Simulation summary

hcp rubidium (P63/mmc)
functional: MS2
remark: doubtful: it includes the strain energy of another functional's geometry
energy relative to bcc: 2.60 meV per atom